{"compound": "tetragonal Mn3Pb", "space_group": "P4mm", "system": "lattice fixed to that of Mn3Sn", "method": "PBEsol", "mean distance to the nearest neighbour [Å]": 2.582, "mean distance from the Pb site to its 12 nearest neighbours [Å]": 2.696}
{"compound": "tetragonal Ba2Cd2P2O", "space_group": "I4/mmm", "system": "lattice fixed to that of Ba2Sr2P2O", "method": "r2SCAN", "mean distance to the nearest neighbour [Å]": 2.672, "mean distance from the Cd site to its 2 nearest neighbours [Å]": 2.438}
{"compound": "monoclinic Y4TeSe3At4", "space_group": "Cm", "method": "r²SCAN+D3(BJ)", "remark": "doubtful: two programs disagree under rVV10", "mean distance to the nearest neighbour [Å]": 2.989, "lattice constant a [Å]": 23.09, "lattice constant b [Å]": 4.630, "lattice constant c [Å]": 8.117, "mean distance from Y to its 4 nearest neighbours [Å]": 2.899}
{"compound": "monoclinic Al4S4TeSe", "space_group": "Cm", "system": "-4.5% biaxial strain parallel to (100), zero out-of-plane strain", "method": "r²SCAN+D3(BJ)", "mean distance to the nearest neighbour [Å]": 2.270, "shortest distance from S to its first shell of neighbours [Å]": 2.170, "longest distance from S to its first shell of neighbours [Å]": 2.384}
{"compound": "rhombohedral SnGeSeTe", "space_group": "R3m", "system": "+3% biaxial strain parallel to (0001), zero out-of-plane strain", "method": "r2SCAN", "mean distance to the nearest neighbour [Å]": 2.864, "shortest distance from Sn to its first shell of neighbours [Å]": 2.855, "longest distance from Sn to its first shell of neighbours [Å]": 2.855}
{"compound": "PdHgS2", "space_group": "P3m1", "system": "on the lattice of PtHgS2", "method": "PBEsol", "mean distance to the nearest neighbour [Å]": 2.596, "mean distance from the Pd site to its 6 nearest neighbours [Å]": 2.379}
{"compound": "monoclinic distrontium divanadate", "space_group": "C2/m", "system": "lattice fixed to that of Ba2V2O7", "method": "r2SCAN", "mean distance to the nearest neighbour [Å]": 1.876, "mean distance from the Sr site to its 6 nearest neighbours [Å]": 2.640}
{"compound": "trigonal ScIn2N3", "space_group": "P-3m1", "system": "-1.5% biaxial strain parallel to (0001), zero out-of-plane strain", "method": "r2SCAN", "mean distance to the nearest neighbour [Å]": 2.272, "shortest distance from Sc to its first shell of neighbours [Å]": 2.242, "longest distance from Sc to its first shell of neighbours [Å]": 2.242}
{"compound": "orthorhombic SnGe2O6", "space_group": "Ima2", "system": "lattice fixed to that of SnSi2O6", "method": "r2SCAN", "mean distance to the nearest neighbour [Å]": 1.745, "mean distance from the Ge site to its 4 nearest neighbours [Å]": 1.728}
{"compound": "gamma-magnesium orthogermanate", "system": "+2% biaxial strain parallel to (001), zero out-of-plane strain", "method": "r2SCAN", "mean distance to the nearest neighbour [Å]": 1.877, "shortest distance from Ge to its first shell of neighbours [Å]": 1.798, "longest distance from Ge to its first shell of neighbours [Å]": 1.798}
{"compound": "Nb2Ta", "space_group": "C2/m", "system": "+1.5% uniaxial strain along [100], other dimensions held", "method": "r2SCAN", "mean distance to the nearest neighbour [Å]": 2.852, "shortest distance from Ta to its first shell of neighbours [Å]": 2.869, "longest distance from Ta to its first shell of neighbours [Å]": 2.898}
{"compound": "cubic dicesium selenide", "space_group": "Fm-3m", "system": "lattice fixed to that of Cs2S", "method": "HSE06", "mean distance to the nearest neighbour [Å]": 3.538, "mean distance from the Se site to its 8 nearest neighbours [Å]": 3.538}
{"compound": "CdI2-type SiS2", "space_group": "P-3m1", "system": "+2.25% uniaxial strain along [11-20], other dimensions held", "method": "r²SCAN+D3(BJ)", "mean distance to the nearest neighbour [Å]": 2.291, "shortest distance from S to its first shell of neighbours [Å]": 2.291, "longest distance from S to its first shell of neighbours [Å]": 2.323}
{"compound": "Mg4RhCu", "space_group": "I422", "system": "+6.75% shear strain between [110] and [001]", "method": "r2SCAN", "mean distance to the nearest neighbour [Å]": 2.640, "shortest distance from Mg to its first shell of neighbours [Å]": 2.619, "longest distance from Mg to its first shell of neighbours [Å]": 3.610}
{"compound": "hexagonal GdHAt2", "space_group": "P63/mmc", "system": "lattice fixed to that of LuHAt2", "method": "rVV10", "mean distance to the nearest neighbour [Å]": 2.785, "mean distance from the Gd site to its 3 nearest neighbours [Å]": 2.321}
{"compound": "tetragonal Ti4Ga3Hg", "space_group": "I4/mmm", "system": "lattice fixed to that of Ti4Cu3Hg", "method": "r2SCAN", "mean distance to the nearest neighbour [Å]": 2.750, "mean distance from the Ga site to its 12 nearest neighbours [Å]": 2.776}